[r²SCAN] CaZnAl, (100) film, about 9 Å thick (on the ordered crystal's own axes), with Mg for the outermost Al (remark: doubtful): electronic density of states near the Fermi level (within about 0.2 eV) = 0.618 states/eV per atom
[LDA] TiSn₂TaS₈ in P2/m, two-dimensional (2D) nanosheet, N = 3 layers: work function φ = 6.06 eV
[SevenNet-0 (machine-learned potential)] Mg4CuGa in C2/c: formation enthalpy = -0.10 eV/atom
[r2SCAN+D3(BJ)] Mo₄S₅Se₂Te in Pm, two-dimensional (2D) nanosheet, layer count 1: formation enthalpy = -0.79 eV/atom
[HSE] SrZn₂ (101̄0) in P6₃/mmc, thickness t = 15.0 Å (remark: doubtful: it includes the strain energy of another functional's geometry): γ_surf = 0.50 J m-2
[HISS] RbTlCdSe2 in C2/m, P substituting for Se (3-fold site), 1 in 12: calculated gap between the highest occupied and lowest unoccupied levels = 1.192 eV, cell spin magnetic moment = 1 μB, largest atomic spin magnetic moment = 0.417 μB
[r²SCAN] CsAgZrF₆ in P312, neutral argon interstitial defect, 27-atom supercell: maximum atomic displacement in the host lattice = 0.136 Å
[r2SCAN+rVV10] Hf₃Te₂ in I4/mmm, molybdenum replacing hafnium (13-fold site), on 1 of 15 sublattice sites: electronic density of states near the Fermi level (within about 0.4 eV) = 0.471 states/eV per atom
[LDA] AgAlSe₂ (silver aluminum selenide) in R3̄m, (101̄0)-oriented surface, thickness t = 6.4 Å: electron affinity = 4.84 eV
[r2SCAN+SOC] ThSi2-type yttrium disilicide, rhenium replacing silicon, on 1 of 20 sublattice sites (remark: doubtful: it includes the strain energy of another functional's geometry): substitution energy E_sub = -0.14 eV
[revTPSS] TiSn₃O₈ in Immm (remark: doubtful): CBM effective mass = 0.41 mₑ
[vdW-DF2] Hf₃Ti₂Ge₃ in P6₃/mcm, silicon replacing germanium, on 1 of 12 sublattice sites: substitution energy E_sub = -0.18 eV
[r2SCAN+rVV10] LiCrGe₂O₆ (0 0 1) in C2/c, thickness t = 10.2 Å: largest atomic spin magnetic moment = 2.494 μB
[r²SCAN] NaCl-type cadmium selenide: lattice parameter a = 5.696 Å
[rVV10] Ga4SeS3 in P-6m2, Al substituting for Ga (site 3 of 4), 1 in 32: substitution energy E_sub = -0.64 eV
[SOGGA] RuPt2NiAl4 in I4/mmm: electronic density of states near the Fermi level (within about 0.4 eV) = 0.347 states/eV per atom